Computed values

Task: estimate the HSE12 result for NpNi2Ge2 in #123 (ε_[001] = +1.5%, uniaxial).
Answer: total magnetic moment per atom 0.00 μ_B/atom

Task: estimate the MGGAC result for Y2Mn3NiSi4 in #115.
Answer: total magnetic moment per atom 0.78 μ_B/atom

Task: estimate the HSEsol result for MgMnO2 in P21/m.
Answer: total magnetic moment per atom 0.00 μ_B/atom

Task: estimate the HSEsol result for Mn2Co3NiAu2N in #42 (-2.25% biaxial (001) strain at constant perpendicular cell length).
Answer: total magnetic moment per atom 1.53 μ_B/atom

Q: What does TASK give for NaLi2CrO4 in #121?
A: The total magnetic moment per atom is 0.12 μ_B/atom.

Q: What does PBEsol give for RhPt5Ni4 in P4/mmm?
A: The total magnetic moment per atom is 0.35 μ_B/atom.

Q: What does r2SCAN+rVV10 give for HfTiVS6 in #149?
A: The total magnetic moment per atom is 0.11 μ_B/atom.

Q: What does PBEsol give for Ba2FeNi3P8 in #115?
A: The total magnetic moment per atom is 0.05 μ_B/atom.

Q: What does PBEsol give for MgLa2CrO6 in R-3?
A: The total magnetic moment per atom is 0.20 μ_B/atom.

Task: estimate the PBEsol result for ZrMn2Al5 in I4/mmm.
Answer: total magnetic moment per atom 0.00 μ_B/atom

Q: What does r2SCAN give for C10H10FeN4O10 in #2 (3 GPa)?
A: The total magnetic moment per atom is 0.11 μ_B/atom.

Q: What does OFR2 give for VNi2Ge in #139?
A: The total magnetic moment per atom is 0.25 μ_B/atom.

Task: estimate the rev-vdW-DF2 result for V4ZrS10 in #164 (with the lattice vectors of Hf4ZrS10).
Answer: total magnetic moment per atom 0.28 μ_B/atom

Task: estimate the HSEsol result for SrMnAs in #129 (4.5 GPa) (remark: doubtful: it relaxed to a cell whose proportions differ from the given one's by over 8%).
Answer: total magnetic moment per atom 1.34 μ_B/atom

Q: What does AM05 give for Co2Pt2PdNi in #99 ((001) plane strained biaxially by +0.75%)?
A: The total magnetic moment per atom is 0.92 μ_B/atom.

Task: estimate the TM result for Mn2Ir5Rh5 in #47.
Answer: total magnetic moment per atom 0.33 μ_B/atom